At the r2SCAN level, the Fe8AsS7 (001) surface in P4mm shows an E_surf of 0.05 J m-2.